Task: estimate the GGA-PBE result for Lu$_2$ScAlO$_6$ (I4/m) (under an applied pressure of 4 GPa) (remark: doubtful).
Answer: orientationally averaged effective hole mass (harmonic average) 1.080 m_e

Task: estimate the vdW-DF result for MgZn5O6 (P3m1) (-0.8% biaxial strain in the (10-10) plane) (remark: doubtful: the differences between the cells may be largely numerical noise or rounding).
Answer: orientationally averaged effective hole mass (harmonic average) 0.732 m_e

Q: What does GGA-PBEsol give for CsRbHfI$_6$ (F-43m) (remark: doubtful)?
A: The orientationally averaged effective hole mass (harmonic average) is 0.786 m_e.

Q: What does DFT-LDA give for a two-dimensional structure of W$_2$Mo$_2$S$_5$Se$_3$ (remark: doubtful)?
A: The orientationally averaged effective hole mass (harmonic average) is 3.599 m_e.